Simulation summary

| Compound | Symmetry | System | Method | Result |
|---|---|---|---|---|
| I | I4/mmm, #139 | P = 2 GPa | r2SCAN | density of electronic states g(E) within roughly 0.2 eV on either side of the Fermi level 0.455 states/eV per atom; Fermi velocity averaged over the Fermi surface 13.28 10⁵ m/s |
| Ge4SiC | P3m1 | -1% biaxial strain in the (0001) plane | SG4 | density of electronic states g(E) within roughly 0.2 eV on either side of the Fermi level 0.211 states/eV per atom; elastic strain energy 2.119 meV per atom; mean biaxial stress (tension positive) -1.648 GPa |
| MnNi7 | I4/mmm, #139 | - | OFR2 | density of electronic states g(E) within roughly 0.2 eV on either side of the Fermi level 1.026 states/eV per atom; spin polarization near E_F -59.93 %; largest local spin magnetic moment μ_spin 3.340 Bohr magnetons |
| Y2AuMg | Fm-3m | +2% biaxial strain in the (111) plane | PBEsol | density of electronic states g(E) within roughly 0.2 eV on either side of the Fermi level 0.861 states/eV per atom; Fermi velocity averaged over the Fermi surface 3.318 10⁵ m/s; elastic strain energy 6.348 meV per atom; mean biaxial stress (tension positive) 2.244 GPa |